Simulation summary

Calculations on the Co$_2$FeSi(110)/BiFeO$_3$(11$\bar{2}$0) interface with r2SCAN+rVV10 with HSE06 band edges (remark: this method failed a lab check: a barrier's change between two metals on one substrate) yield a Schottky barrier height for electrons of 1.24 eV and a Schottky barrier height for holes of 2.14 eV.
With r2SCAN with HSE06 band edges, we obtain for the Ta$_5$Si$_3$/Si(100) interface, with Pd segregation (remark: this method failed its lab check) a Schottky barrier height for electrons of 0.56 eV and a Schottky barrier height for holes of 0.56 eV.
With r2SCAN+rVV10 with HSE06 band edges, we obtain for the NiSb$_2$(101)/FeGa$_3$(001) interface (remark: this method failed a lab check: a barrier's change between two metals on one substrate) a Schottky barrier height for electrons of 0.32 eV and a Schottky barrier height for holes of 0.60 eV.
With r2SCAN+rVV10 with HSE06 band edges, we obtain for the 1L-ZrNCl/TiN(110) interface (remark: the sheet didn't stay whole; this method failed a lab check: a barrier's change between two contacts, against spectra) a Schottky barrier height for electrons of -0.11 eV and a Schottky barrier height for holes of 2.991 eV.
With r2SCAN+rVV10 with HSE06 band edges, we obtain for the MoN(10$\bar{1}$1)/BaCu$_2$S$_2$(100) interface (remark: this method failed a lab check: a barrier's change between two metals on one substrate) a Schottky barrier height for electrons of 0.90 eV and a Schottky barrier height for holes of 1.13 eV.
With r2SCAN+rVV10 with HSE06 band edges, we obtain for the 1L-SnO/Sc(0001) interface (remark: this method failed a lab check: a barrier's change between two contacts, against spectra) a Schottky barrier height for electrons of 1.632 eV and a Schottky barrier height for holes of 2.356 eV.
Calculations on amorphous In0.7Lu0.3O0.91N0.39 on GaN with r2SCAN with hybrid band edges (remark: a learned potential made the glass; this method failed a lab check: barrier for electrons) yield a conduction band offset ΔE$_c$ (positive if lower in GaN) of -1.301 eV.
With DFT-HSE06, we obtain for Al(001)/GaAs(001) interface with As termination and N on the As site (1.56×10¹⁴ per cm²) (remark: an idealized interface; the same calculation in r2SCAN failed its lab check on Si and Ge) an electron barrier height of 0.55 eV and a Schottky barrier height to p-type material, φ$_{Bp}$ of 0.80 eV.